Relaxed structures from a DFT study of these cases:
- an O vacancy with added N near the interface of amorphous Al2O3 on amorphous InGa3Zn2O8
- an O vacancy near the interface of amorphous Al2O3 on amorphous InGa3Zn2O8

They can include metastable forms and reference structures, such as a clean host or a free molecule. Learned potentials proposed many of the starting structures, and made any amorphous part.

A periodic cell (Al52Ga30In10O158Zn20), relaxed in r2SCAN:
270
Lattice="11 0 0 0 11 0 0 0 25.3497" pbc="T T T"
O 6.06 6.752 0.05
Ga 8.327 3.906 0.214
O 0.471 10.018 0.284
In 2.458 3.733 0.434
Zn 7.072 0.319 0.553
Zn 3.662 0.772 0.58
O 9.025 5.635 0.562
O 6.199 9.507 0.722
Ga 9.886 9.146 0.88
Ga 5.514 5.192 1.017
In 0.069 6.206 1.127
Ga 3.224 7.103 1.087
O 5.723 3.239 1.204
O 3.662 5.301 1.168
O 3.383 10.013 1.215
O 1.553 7.831 1.317
Zn 8.058 7.043 1.423
O 3.022 2.228 1.704
O 0.215 1.096 1.799
Zn 10.663 2.932 1.946
O 8.77 3.323 1.908
O 8.992 10.459 1.944
Ga 4.858 9.306 2.016
O 9.937 7.729 2.174
Zn 1.771 9.909 2.208
O 6.499 0.65 2.331
O 0.742 4.504 2.309
O 4.386 7.6 2.349
Ga 5.983 2.296 2.711
O 6.093 5.31 2.85
O 7.37 7.96 2.95
Ga 10.215 0.295 3.138
Zn 8.047 4.332 3.337
In 7.369 9.998 3.285
Ga 2.776 1.915 3.47
O 0.253 9.755 3.55
O 2.543 0.167 3.714
O 5.333 9.843 3.781
O 4.535 2.624 3.907
Ga 10.593 8.002 3.871
Zn 4.603 4.752 3.996
O 0.849 6.684 4.006
Ga 6.62 6.745 4.027
O 7.139 2.742 4.118
Ga 1.214 4.809 4.064
O 9.98 1.799 4.247
O 1.736 2.946 4.567
O 8.064 5.705 4.662
O 8.595 10.702 4.839
O 2.982 5.27 4.872
Zn 1.581 10.276 5.021
Ga 8.26 1.594 5.095
O 5.357 7.353 5.207
Ga 4.527 9.054 5.207
O 2.752 8.768 5.272
Zn 2.195 7.014 5.393
Ga 5.478 2.557 5.554
O 9.949 8 5.579
Zn 10.685 2.837 5.798
O 5.686 4.386 5.76
O 0.392 4.655 5.792
O 6.61 1.152 6.04
O 8.733 2.847 6.488
In 2.432 3.833 6.515
Zn 10.531 6.289 6.489
In 7.611 4.901 6.578
Zn 4.651 6.241 6.601
In 9.152 9.624 6.639
O 0.514 10.264 6.617
O 3.997 2.366 6.708
O 4.564 10.221 6.716
O 1.322 6.981 7.239
Ga 6.249 10.753 7.227
O 7.19 9.205 7.303
O 0.928 2.434 7.433
Zn 1.483 0.567 7.623
O 9.153 5.741 7.642
Ga 0.841 8.686 7.644
O 3.58 5.073 7.809
O 6.226 6.072 7.761
O 4.119 7.837 7.962
O 9.021 0.262 8.073
Ga 4.411 1.854 8.408
In 8.022 2.103 8.411
O 10.129 8.699 8.371
Ga 3.805 9.637 8.405
O 6.092 1.08 8.605
O 3.127 0.607 8.725
O 7.074 3.936 8.803
Zn 2.806 6.65 8.832
In 6.144 7.873 8.82
O 1.991 9.416 8.826
Ga 5.333 4.794 8.913
Ga 0.347 2.671 9.201
Zn 8.794 4.982 9.34
O 5.343 9.711 9.539
O 9.611 3.141 9.554
O 4.476 3.201 9.659
O 0.26 0.854 9.779
Ga 9.468 7.842 9.818
Ga 9.6 10.923 9.81
O 1.562 3.907 9.853
O 4.858 6.177 10.073
O 7.719 7.453 10.076
Zn 1.93 10.93 10.234
Zn 6.209 0.191 10.479
O 8.151 0.943 10.544
O 9.928 6.186 10.494
O 1.935 6.879 10.602
Ga 3.057 3.302 10.82
O 9.846 9.418 10.917
In 0.654 5.321 11.209
O 2.93 9.749 11.326
O 2.44 1.688 11.485
In 9.102 2.527 11.668
Zn 7.878 6.313 11.725
Ga 4.484 6.273 11.839
Ga 2.162 8.225 11.865
O 5.286 0.966 12.037
O 10.937 3.478 12.085
O 8.148 4.41 12.121
O 3.5 4.606 12.069
Zn 3.606 0.138 12.478
O 6.105 6.838 12.492
Ga 1.029 1.502 12.728
O 10.248 1.02 12.792
Ga 9.858 9.072 12.751
O 3.469 7.411 12.958
O 8.513 7.819 12.995
O 0.617 8.279 13
O 0.655 5.569 13.318
Ga 6.16 1.805 13.376
O 1.899 0.018 13.495
Ga 6.753 8.227 13.548
O 8.002 2.062 13.624
O 5.973 3.622 13.692
Zn 4.099 4.068 13.769
Al 7.789 4.075 13.823
O 6.588 10.022 13.8
Al 0.106 3.994 13.852
O 1.309 2.708 14.054
Al 0.704 7.005 14.26
O 9.696 10.013 14.338
Ga 9.416 0.926 14.557
O 9.49 3.978 14.619
O 7.486 5.594 14.814
Al 3.731 7.475 14.787
O 4.209 5.685 15.007
O 5.533 1.349 15.117
O 5.769 7.626 15.109
O 3.309 9.265 15.085
Al 1.946 10.443 15.128
O 2.087 6.78 15.284
O 10.32 7.243 15.291
Al 6.49 10.841 15.326
O 3.314 3.387 15.494
Al 5.875 5.815 15.653
Al 1.476 2.451 15.824
Al 2.538 5.076 15.811
Al 8.763 6.478 15.751
Al 9.94 8.972 15.756
O 10.512 1.865 15.923
O 0.824 4.251 15.884
O 8.091 0.339 15.95
O 2.31 0.893 16.058
O 8.308 8.231 16.121
O 0.602 9.663 16.105
Al 4.847 2.701 16.155
Al 9.803 3.536 16.405
O 5.847 4.153 16.514
O 5.729 9.816 16.517
Al 4.059 9.36 16.694
Al 6.615 8.252 16.758
O 9.004 5.176 16.964
O 4.096 7.648 17.014
O 8.122 2.844 17.059
O 6.722 6.437 17.215
Al 7.352 4.42 17.425
Al 8.07 1.156 17.537
O 2.624 5.247 17.556
O 4.447 1.935 17.651
O 1.619 2.555 17.742
O 2.976 10.172 17.714
Al 1.148 9.643 17.848
Al 2.794 1.022 17.922
Al 2.859 6.93 18.017
O 10.394 3.483 18.203
Al 1.184 4.327 18.25
O 1.498 7.973 18.253
O 6.656 0.552 18.419
Al 10.992 1.796 18.547
O 0.189 5.79 18.513
O 6.935 8.623 18.488
O 10.382 9.145 18.478
O 1.037 0.261 18.618
O 9.422 0.758 18.621
Al 9.562 5.148 18.98
Al 7.357 6.926 18.993
O 7.565 4.926 19.12
Al 10.902 7.46 19.081
Al 5.297 1.612 19.229
O 9.108 6.947 19.165
Al 6.522 10.081 19.51
O 3.47 6.687 19.646
Al 9.512 10.216 19.596
O 3.572 1.004 19.665
O 6.258 2.909 20.047
O 1.796 4.237 19.998
O 4.969 9.32 20.063
O 0.516 1.944 20.239
O 6.092 6.636 20.248
Al 1.106 0.251 20.508
Al 6.282 4.737 20.528
Al 4.674 7.659 20.511
O 7.995 9.867 20.524
Al 3.018 5.297 20.622
O 2.314 9.882 20.61
O 5.842 0.51 20.725
O 9.906 4.867 20.7
O 0.58 7.374 20.814
Al 3.983 10.662 20.772
O 10.596 10.39 20.934
O 4.511 4.492 21.016
Al 1.344 3.04 21.277
Al 6.848 1.944 21.493
Al 1.845 8.47 21.566
Al 0.216 5.758 21.709
O 8.494 2.585 21.879
O 3.594 7.909 21.928
O 7.212 4.916 22.061
O 2.164 5.808 22.136
O 2.841 2.691 22.194
Al 8.944 4.383 22.156
O 1.212 0.623 22.258
Al 7.839 9.811 22.334
O 0.409 3.948 22.426
O 4.01 0.08 22.536
O 7.454 0.547 22.743
Al 4.311 3.686 22.693
O 5.726 2.515 22.789
Al 10.831 10.367 22.76
O 9.91 6.018 22.922
O 9.364 9.191 22.925
Al 2.652 1.117 23.069
O 1.135 9.079 23.087
Al 3.364 6.653 23.192
Al 5.632 0.158 23.286
O 4.738 5.579 23.253
O 6.323 9.475 23.304
O 7.492 7.228 23.412
Al 8.757 1.784 23.516
Al 6.504 5.777 23.579
Al 9.273 7.514 23.782
O 10.152 0.681 23.92
O 9.319 3.632 23.931
Al 0.057 4.044 24.127
O 4.051 3.292 24.436
O 2.896 7.576 24.585
O 2.155 0.898 24.695
O 6.69 4.402 24.728
Al 5.804 2.697 24.757
Al 6.695 8.357 24.764
Al 1.301 8.504 24.849
O 5.333 0.902 24.86
O 1.129 5.186 24.922
O 10.721 7.674 24.866
O 7.673 1.991 24.957
Al 0.468 0.903 25.331
O 0.442 2.748 25.262
O 8.424 8.454 25.302
